* tetragonal MgBa4Li4B30 in P4/m: DFT-r2SCAN formation energy from the elements -0.36 eV per atom